Calculated properties

Compound  Space group  Case  Method  Remark  Result
InZr$_{4}$C$_{2}$Se  P-6m2, hexagonal  neutral In vacancy (V$_{\mathrm{In}}$), calculated in a cell of 32 atoms  HSE  -  density of states within about 0.4 eV of the Fermi level 0.259 states/eV per atom
NiAs-type SnIr  -  Zr substituting for Sn (Zr$_{\mathrm{Sn}}$), x_Zr = 6.25%  r2SCAN-L  -  density of states within about 0.4 eV of the Fermi level 0.443 states/eV per atom
Ca$_{5}$Ge$_{3}$  I4/mcm, tetragonal  neutral native Ge interstitial (Ge$_{\mathrm{i}}$), calculated in a cell of 32 atoms  r²SCAN  doubtful: the average over energy may be far from the value at the Fermi level itself, and can even change the other way  density of states within about 0.4 eV of the Fermi level 0.324 states/eV per atom
Ca3LaZn8  P3  neutral Ca vacancy (next to 3 Ca, 1 La and 12 Zn), 36-atom cell, from the pure elements  vdW-DF2  doubtful: it includes the strain energy of another functional's geometry  formation energy 0.6 eV
sodium peroxide (NaO)  P6$_{3}$/mmc, hexagonal  N substituting for O (N$_{\mathrm{O}}$), 1 of 16 replaced  r2SCAN+D3(BJ)  -  net spin moment of the cell 1 μB; largest spin moment on one atom 0.427 μB
SrMg5  P4/mmm  Zr substituting for Sr, 1 in 9  GGA-PBEsol  doubtful  density of states within about 0.4 eV of the Fermi level 0.492 states/eV per atom
WTa$_{2}$Zr$_{2}$C$_{5}$  C2/m, monoclinic  -  GGA-PBEsol  -  lowest optical phonon at the zone centre (negative if imaginary) 43.22 cm⁻¹
TaSe$_{2}$H  R3m, rhombohedral  2D slab, N = 2 layers  r2SCAN+D3(BJ)  -  electron affinity 3.8 eV
ordered W$_{0.5}$Mo$_{0.5}$Pt$_{2}$(1 1 0) slab  P4/mmm, tetragonal  5.8 Å slab  r2SCAN+SOC  doubtful: it includes the strain energy of another functional's geometry  surface energy 2.7 J/m²
potassium hydrogen sulfide (KHS)  R3m, rhombohedral  (11-20) surface, 7.4 Å slab  DFT-LDA  -  calculated band gap 2.8 eV
Al$_{3}$CoMg$_{2}$  P6$_{3}$/mmc, hexagonal  neutral antisite Mg on the Co sublattice (Mg$_{\mathrm{Co}}$), 36-atom host supercell, chemical potentials taken from the elemental phases  r2SCAN+rVV10  -  formation energy 1.2 eV
Al$_{5}$Cu$_{2}$RuAgNi  Cm, monoclinic  -  MS-PBEl  -  density of states within about 0.4 eV of the Fermi level 0.345 states/eV per atom
FeY$_{7}$I$_{12}$  R-3, rhombohedral  Zr substituting for Y (Zr$_{\mathrm{Y}}$) (6-fold site), 1 of 14 replaced  r2SCAN+rVV10  -  net spin moment of the cell 1 μB; largest spin moment on one atom 1.293 μB
GaPd$_{2}$Mg  P4/mmm, tetragonal  -  LAK  doubtful  density of states within about 0.4 eV of the Fermi level 0.344 states/eV per atom
In$_{3}$S$_{4}$  I4$_{1}$/amd, tetragonal  Ni substituting for In (Ni$_{\mathrm{In}}$) (6-fold site), 1 of 12 replaced  HSE  doubtful  net spin moment of the cell 0.874 μB; largest spin moment on one atom 0.920 μB
GaCsH$_{4}$  Pnma, orthorhombic  -  HSE  -  volume 20 Å³ per atom
PdZrMg  P31m, trigonal  neutral Mg vacancy (V$_{\mathrm{Mg}}$), 27-atom host supercell, chemical potentials taken from the elemental phases  PET-OMAD-S (machine-learned potential)  -  formation energy 0.3 eV
Sc2HfGa  P4/mmm  (110) surface, 4.5 Å film  WC  -  work function 3.6 eV
CdSrBaAs$_{2}$(1 0 0) slab  Cmc2$_{1}$, orthorhombic  9.0 Å slab  MS-PBEl  doubtful: it includes the strain energy of another functional's geometry  surface energy 0.7 J/m²
TaZrC$_{2}$  R-3m, rhombohedral  neutral Ta vacancy (V$_{\mathrm{Ta}}$), calculated in a cell of 32 atoms  r²SCAN  -  density of states within about 0.4 eV of the Fermi level 0.210 states/eV per atom
HfSc$_{3}$  Pmmn, orthorhombic  -  r²SCAN  -  volume 24 Å³ per atom
TlMnAlF6  P312  neutral He interstitial, 27-atom cell  HSE  -  calculated widest gap near the Fermi level 5.463 eV; calculated gap between filled and empty levels 5.463 eV; net spin moment of the cell 15 μB; largest spin moment on one atom 4.475 μB
PbSnIn$_{2}$Ta$_{8}$C$_{4}$  Imm2, orthorhombic  -  r²SCAN  -  density 13.50 g/cm³; mean distance to the nearest neighbour 2.390 Å; lattice constant a 3.204 Å; lattice constant b 28.34 Å; lattice constant c 5.556 Å; mean distance from Sn to its 12 nearest neighbours 3.107 Å
TiCo4Au  F-43m  Cu substituting for Au, 1 in 4  r²SCAN  doubtful: two programs disagree under PBEsol  net spin moment of the cell 22.61 μB
SrRuSn3  I4mm  (100) surface, 7.2 Å film  r²SCAN  -  mean distance to the nearest neighbour 2.767 Å; distance between the film's outermost nuclei 5.223 Å; shortest distance between two atoms 2.548 Å
gadolinia (Gd$_{2}$O$_{3}$)  -  (0001) surface slab, around 12 angstroms thick, outermost oxygen swapped out for selenium  LAK  -  electron affinity 5.3 eV
CuSr$_{2}$O$_{2}$ClI  I4mm, tetragonal  -  GGA-PBEsol  -  density of states within about 0.2 eV of the Fermi level 0.129 states/eV per atom; shear modulus (Hill average) 25.92 GPa; Young's modulus (Hill average) 63.50 GPa; elastic constant C11 130.0 GPa; elastic constant C12 50.80 GPa; elastic constant C13 17.74 GPa
antiferrodistortive STO  -  Au substituting for Ti (Au$_{\mathrm{Ti}}$), 1 of 8 replaced  HSE  doubtful  net spin moment of the cell 0.500 μB; largest spin moment on one atom 0.233 μB
keatite (silicon dioxide)  -  Se substituting for O (Se$_{\mathrm{O}}$) (site 1 of 3), 1 of 24 replaced  r²SCAN  doubtful: the cell isn't fully relaxed  substitution energy 4.4 eV
AlCoMoTi  F-43m, cubic  Nb substituting for Ti (Nb$_{\mathrm{Ti}}$), x_Nb = 25%  DFT-LDA  -  density of states within about 0.4 eV of the Fermi level 1.460 states/eV per atom; spin polarisation near the Fermi level -0.15 %; net spin moment of the cell 4.126 μB; largest spin moment on one atom 0.648 μB
In$_{2}$Ag$_{3}$Au$_{8}$(1 1 0) slab  Cmmm, orthorhombic  7.0 Å slab  SevenNet-0 (machine-learned potential)  -  surface energy 0.6 J/m²
Al$_{9}$Sc$_{2}$Mg  P4/mmm, tetragonal  neutral antisite Al on the Mg sublattice (Al$_{\mathrm{Mg}}$), calculated in a cell of 48 atoms  r²SCAN  -  mean outward shift of the defect site's first shell of neighbours -0.035 Å; largest shift of a host atom 0.039 Å